Computed values

When monoclinic Ti2LaSbO6 in No. 8 (under an applied pressure of 8 GPa) is calculated with DFT-PBEsol, the longest Sb–X distance (X = first-shell neighbor) is 2.237 angstrom and the ΔV/V is -5.522 %. When InGa2AsSb2 in Cm (+2.4% uniaxial strain along [100]) is calculated with DFT-PBEsol, the longest Sb–X distance (X = first-shell neighbor) is 2.844 angstrom and the avg. transverse strain εT is -0.523 %. When orthorhombic Sn3Ag12Sb in No. 25 (ε_[100] = +0.5%, uniaxial) is calculated with DFT-PBEsol, the longest Sb–X distance (X = first-shell neighbor) is 3.010 angstrom and the avg. transverse strain εT is -0.193 %. We ran rev-vdW-DF2 on monoclinic CuSb4AlTe8 in No. 12 (ε_[010] = +2%, uniaxial) and found that its longest Sb–X distance (X = first-shell neighbor) is 3.309 angstrom and its avg. transverse strain εT is -0.682 %. When beta-Sb2Te3 in C2/m (at 1 GPa) is calculated with PBE+D3(BJ), the longest Sb–X distance (X = first-shell neighbor) is 3.254 angstrom and the ΔV/V is -2.847 %. When monoclinic Al2AsSb in No. 8 (under biaxial strain of +0.8% in the (100) plane) is calculated with DFT-PBEsol, the longest Sb–X distance (X = first-shell neighbor) is 2.682 angstrom and the lattice strain perpendicular to the (100) planes is -0.435 %. When monoclinic NiSbTe4 in No. 10 (under biaxial strain of +1.6% in the (010) plane) is calculated with PBE+D3(BJ), the longest Sb–X distance (X = first-shell neighbor) is 3.061 angstrom and the lattice strain perpendicular to the (010) planes is -1.198 %. We ran DFT-PBEsol on orthorhombic LaSb2 in No. 64 (under biaxial strain of +1.2% in the (001) plane) and found that its longest Sb–X distance (X = first-shell neighbor) is 3.446 angstrom and its lattice strain perpendicular to the (001) planes is -1.564 %. We ran DFT (r2SCAN) on orthorhombic Na3Sb in No. 25 (remark: doubtful) and found that its longest Sb–X distance (X = first-shell neighbor) is 3.497 angstrom. We ran DFT-PBE on KSbSe2 in P2/c (+1.5% uniaxial strain along [001]) and found that its longest Sb–X distance (X = first-shell neighbor) is 2.955 angstrom and its avg. transverse strain εT is -0.406 %. We ran DFT-PBEsol on orthorhombic Sb2O3 in No. 56 and found that its longest Sb–X distance (X = first-shell neighbor) is 2.064 angstrom. When orthorhombic GaInNSb in No. 26 (ε_[001] = -2%, uniaxial) is calculated with DFT (r2SCAN), the longest Sb–X distance (X = first-shell neighbor) is 2.893 angstrom and the avg. transverse strain εT is 0.684 %.